Computed values

## V2Mo2C3 in C2/m
r²SCAN results
density: 7.40 g/cm³
energy above competing phases: 63 meV/atom
cohesive energy: 6.56 eV/atom
states at Fermi level: 0.50 per eV per atom

## tetragonal LaSr₂O₃ in #129
r²SCAN results
density: 5.85 g/cm³
energy above competing phases: 22 meV/atom
cohesive energy: 5.67 eV/atom
states at Fermi level: 0.16 per eV per atom

## triclinic Al₄Mo₃B₂ in #2
r²SCAN results
density: 6.04 g/cm³
energy above competing phases: 91 meV/atom
cohesive energy: 5.20 eV/atom
states at Fermi level: 0.28 per eV per atom

## rhombohedral Al₃FeCu₄O₈ in #166
r2SCAN+U results
density: 5.22 g/cm³
energy above competing phases: 14 meV/atom

## monoclinic Ga₃BiO₆ in #15
r2SCAN+rVV10 results
density: 7.15 g/cm³
energy above competing phases: 37 meV/atom
cohesive energy: 4.80 eV/atom

## trigonal Fe₂NiFr₃O₆ in #147
r2SCAN+U results
density: 6.74 g/cm³
energy above competing phases: 26 meV/atom

## AgSbTe in P21/m
r2SCAN+rVV10 results
density: 6.75 g/cm³
cohesive energy: 2.83 eV/atom
states at Fermi level: 0.106 per eV per atom

## tetragonal Fe₂BaAs₂ in #139
GGA-PBEsol results
density: 6.98 g/cm³
energy above competing phases: -53 meV/atom
states at Fermi level: 0.32 per eV per atom